[HSE06] Zn2AsN3 (Cmc21): net magnetic moment = 0.00 μB/atom
[r2SCAN] NaCu2P (P4/nmm): net magnetic moment = 0.00 μB/atom
[r2SCAN] Nd3YB4O12 (Pm) (remark: 4f moments left out): net magnetic moment = 0.00 μB/atom
[r2SCAN] Na5AsS4F2 (Amm2): net magnetic moment = 0.00 μB/atom